With HSE06 on r2SCAN geometries, we obtain for an O atom (bonded to 2 Ga and 1 Zn at 1.80 to 2.00 Å) in amorphous form of InGaZnO₄ (pristine, quenched model 4) (remark: such values missed their lab check; a learned potential made the glass) a C_Q(¹⁷O) of 5.91 MHz.